First-principles data

monoclinic (P21/c) ZrO2 with Lu on 6.25% of the cation sites and compensating vacancies on 1.56% of the O sites, clamped to the polar phase's (001) plane at 0% biaxial strain, in its own lowest orientation, one quasi-random Zr30Lu2O63 cell / HSE06 on r2SCAN+rVV10 geometries (remark: not checked against measurements) / highest filled level relative to the polar Pca21 film's (aligned at the anions): -0.09 eV / lowest empty level relative to the polar Pca21 film's (aligned at the anions): 0.14 eV